Simulation summary

Calculations on the band of the symmetric C-H stretch of CH2 bonded to C and N (the higher in wavenumber of 2 such; one mode per cell) at the reacting site before the step (O)2Hf(NEtMe)2* + H2O → (O)2Hf(NEtMe)(OH)* + HNEtMe (earlier: Hf(NEtMe)4 binds at O-H and loses NEtMe as HNEtMe, then the grafted group loses NEtMe as HNEtMe to another O-H) on amorphous SiO2 with 4.1 OH per nm² (1.5 nm² cell) with rev-vdW-DF2 (remark: not checked against measurements; one small patch, and a learned potential made the glass) yield an integrated IR absorption intensity per cell, polarised along the surface normal of 4.2 km/mol.